At the PBEsol level, the (0001) surface plane of Mo₅Ti₂ [R3̄m] (thickness t = 12.7 Å) shows a density of electronic states g(E) within roughly 0.2 eV on either side of the Fermi level of 0.928 states/eV per atom. At the r2SCAN+D3(BJ) level, a 2D slab of Y₂CI₂ [R3̄m] (2-layer-thick film) shows a conduction band minimum below the vacuum level of 4.51 eV. According to PBEsol, Mo_Sn in chalcopyrite cadmium tin arsenide [I4̄2d] (1 out of 8) has an energy of substitution of 1.93 eV. According to HSE06, TlRbI₂ [R3m] has a theoretical maximum gap around the Fermi energy of 3.676 eV and a theoretical energy of the lowest unoccupied state relative to the highest occupied state of 3.676 eV. According to MACE-MPA-0 (machine-learned potential), NaTeAsO5 [P-1] has a shear modulus (VRH average) of 20.69 GPa, an aggregate Young's modulus Y (VRH) of 50.71 GPa, a maximum zone-centre phonon frequency ω_max of the modelled cell of 844.9 cm^-1, a Hill-averaged Poisson ratio of 0.225, a polycrystalline longitudinal elastic wave velocity v_l of 3.749 km s⁻¹ and a speed of sound (shear waves, polycrystal) of 2.232 km s⁻¹. According to PBEsol, Rb substituting for Sr (8-fold site) in β-Sr2SiO4 [P21/c] (1 in 8) has a M_tot per cell of 1 Bohr magnetons and a highest spin magnetic moment among all atomic sites of 0.165 Bohr magnetons. At the r2SCAN level, Ga₂AuMgBa [Imm2] shows a volume per atom of 23.6 Å³ per atom. According to PET-OMat-S (machine-learned potential), Ti_In[0] in In₃Rh₂Ti₃ [P6̄2m] (24-atom supercell, elemental reference states) has a formation enthalpy of 0.46 eV. At the PBEsol level, Hf substituting for Zr (15-fold site) in Zr2CoGe2 [C2/m] (8.33% Hf) (remark: doubtful: the cells may differ in a second way, such as a distortion that only some of them made, so their differences needn't come from the stated change) shows a density of electronic states g(E) within roughly 0.4 eV on either side of the Fermi level of 0.664 states/eV per atom. At the vdW-DF3-opt2 level, the (1 0 1) surface plane of In₂BaTe₄ [P4/nbm] (thickness t = 5.4 Å) shows an IP of 5.31 eV. At the optPBE-vdW level, the (1 0 0) surface plane of Cu₃Au₄ [I4/mmm] (thickness t = 7.3 Å) shows a density of electronic states g(E) within roughly 0.2 eV on either side of the Fermi level of 0.311 states/eV per atom. According to DD-r2SCANH, Mn_Ga in zinc-blende gallium antimonide [F4̄3m] (1 out of 16) (remark: doubtful) has a M_tot per cell of 4 Bohr magnetons.